Simulation summary

Within PBEsol, KLiCrO4 in I-4 (remark: without LO-TO splitting) is found to have an ω_max(Γ) of 917 cm⁻¹.

Within PBEsol, Zr3Ti2Ag in P4/mmm (remark: without LO-TO splitting) is found to have an ω_max(Γ) of 231 cm⁻¹.

Within PET-OMat-S (machine-learned potential), Cu7Ni2 in P-31m, trigonal (remark: without LO-TO splitting) is found to have an ω_max(Γ) of 246 cm⁻¹.

Within PBEsol, Ga2AgAu4La in R-3m, rhombohedral (remark: without LO-TO splitting) is found to have an ω_max(Γ) of 154 cm⁻¹.

Mn3Au4 in I4/mmm was studied in PET-OMat-S (machine-learned potential) (remark: not the ground state; without LO-TO splitting), where its ω_max(Γ) equals 204 cm⁻¹.

Sc3S2 in R-3c, rhombohedral was studied in SevenNet-0 (machine-learned potential) (remark: without LO-TO splitting), where its ω_max(Γ) equals 299 cm⁻¹.

Within PBEsol, Sc3As2S in Immm, orthorhombic (remark: without LO-TO splitting) is found to have an ω_max(Γ) of 291 cm⁻¹.

Within PBEsol, AuSnBi in P3m1 (remark: without LO-TO splitting) is found to have an ω_max(Γ) of 132 cm⁻¹.